monoclinic Ru2Rh (space group C2/c, monoclinic) / GGA-PBEsol / calculated bandgap energy 0.00 eV
tetragonal ordered Hf0.5Ti0.5O2 (space group I41/a, tetragonal) / GGA-PBEsol / calculated bandgap energy 3.17 eV [expt.: Hf0.5Ti0.5O2 (orthorhombic, Pbcn): optical gap 3.42 eV (film, annealed, indirect allowed transition, XPS Hf:Ti 0.38:0.62, optical absorption)]
Hf2SiSn (space group P21/m) / GGA-PBEsol / calculated bandgap energy 0.00 eV
cubic Mg (space group Fm-3m, cubic) / WC / calculated bandgap energy 0.00 eV [expt.: Mg (phase not stated): band gap 0 eV (a metal, no gap)]